crystal  space group  case  method  result
Gd2Cu2S5  P42/m  -  PBEsol  density of states within about 0.4 eV of the Fermi level 0.323 states/eV per atom; spin polarisation near the Fermi level -5.48 %; shear modulus (Hill average) 14.22 GPa; Young's modulus (Hill average) 40.26 GPa; elastic constant C11 106.8 GPa; elastic constant C12 63.16 GPa
Sn₃ZrTeS₇  Pm  -  r2SCAN+D3(BJ)  density of states within about 0.4 eV of the Fermi level 0.109 states/eV per atom
MoNbTe₄  P3̄m1  -  HSE06  density of states within about 0.4 eV of the Fermi level 0.341 states/eV per atom
WVTa₄  Pmma  -  r2SCAN  density of states within about 0.4 eV of the Fermi level 1.177 states/eV per atom; energy relative to the Pmmm order -4.224 meV/atom
In₂Sn₂Te₅  P3̄m1  P-3m1 order with 29% unlike pairs  HSE06  density of states within about 0.4 eV of the Fermi level 0.190 states/eV per atom
Ga₂Ir₄Sr₄SiGe  I4mm  -  SCAN  density of states within about 0.4 eV of the Fermi level 0.449 states/eV per atom
PtSe₂ (platinum diselenide)  Pa3̄  -  mTASK  density of states within about 0.4 eV of the Fermi level 0.558 states/eV per atom
Ti₂ZrHfC₂N₂  C2/m  -  r2SCAN  density of states within about 0.4 eV of the Fermi level 0.318 states/eV per atom
ZrSeTe  P1̄  -  r2SCAN+D3(BJ)  density of states within about 0.4 eV of the Fermi level 0.161 states/eV per atom
Au9InSn2  P-6m2  -  PBEsol  density of states within about 0.4 eV of the Fermi level 0.323 states/eV per atom
Nb₃ZrSe₈  R3̄m  +2.4% biaxial strain in the (0001) plane, other dimensions held  rev-vdW-DF2  density of states within about 0.4 eV of the Fermi level 0.567 states/eV per atom; energy relative to the unstrained cell 10.52 meV/atom; mean in-plane stress, positive in tension 3.091 GPa
Co₅Pt₂Fe₇  P4/mmm  -  PBEsol  density of states within about 0.4 eV of the Fermi level 0.844 states/eV per atom; spin polarisation near the Fermi level -53.77 %; largest spin moment on one atom 2.781 μB